Calculated properties

## amorphous SiO2 with 4.1×10¹⁴ OH/cm², reaction O-H* + SnCl4 → O-SnCl3* + HCl, 10 Pa gas pressure, 1.45 nm² cell
transition-state theory on optB88-vdW//r²SCAN+rVV10 results
remark: r2SCAN+rVV10 missed its lab check on sticking probabilities; a lower path may exist; one patch of a glass that a learned potential made; the slab has a lower form
k_B T² d ln k/dT for the reaction from the adsorbed state at 250 °C: 0.74 eV
log10 k_fwd (k_fwd in s⁻¹, adsorbed reactant) at 250 °C: 4.7
log10(k_rev/s⁻¹) at 250 °C: 10.8
log10 γ (γ = reaction probability per collision) at 250 °C: -4.2

## amorphous Si3N4 with 4.3 NH2 and 4.3 NH per nm², reaction [CH2O3S]H* + RuO4 → [CH2O3S]ORuO2(OH)* at a full inhibitor layer of methanesulfonic acid (bound by MeSO3H + NH2* → CH3SO3* + NH3; 3.4 per nm²), less one molecule per cell,, 1.16 nm² cell, gas at 10 Pa
transition-state theory on r²SCAN+rVV10 results
remark: not checked against measurements; an unconfirmed saddle; its edge-sharing tetrahedra may be unusually reactive; one patch of a glass that a learned potential made; the slab has a lower form; with estimated vibrations
k_B T² d ln k/dT for the reaction from the adsorbed state at 250 °C: 1.26 eV
log10 of the prefactor of the reaction from the adsorbed state in s⁻¹ at 250 °C: 11.5
log10 k_fwd (k_fwd in s⁻¹, adsorbed reactant) at 250 °C: -0.6
log10(k_rev/s⁻¹) at 250 °C: -2.4
log10 γ (γ = reaction probability per collision) at 250 °C: -10.2